Calculated properties

Q: What does optPBE-vdW give for orthorhombic ZrV2O4 (space group Imma, orthorhombic) (in the TiV2O4 lattice)?
A: The magnetic moment per atom is 0.0 μ_B/atom.

Q: What does MACE-MPA-0 (machine-learned potential) give for trigonal MgBePH (space group P3m1, trigonal)?
A: The Hill-averaged shear modulus G_H is 29.96 GPa, the VRH Young's modulus is 77.21 GPa, the single-crystal elastic constant C11 is 154.9 GPa, the single-crystal elastic constant C12 is 60.72 GPa, the single-crystal elastic constant C13 is 30.29 GPa and the single-crystal elastic constant C33 is 63.27 GPa.